Computed values

r2SCAN run on hexagonal GaN (gallium nitride) [P63mc], hexagonal wurtzite, tensile loading parallel to [10-11], cell otherwise free to deform finished: interatomic distance of the most elongated Ga-N neighbor pair at 12.5% strain in tension = 2.095 angstrom, interatomic distance of the most elongated Ga-N neighbor pair at 15% strain in tension = 2.145 angstrom, interatomic distance of the most elongated Ga-N neighbor pair at 17.5% strain in tension = 2.234 angstrom, interatomic distance of the most elongated Ga-N neighbor pair at 18.8% strain in tension = 2.308 angstrom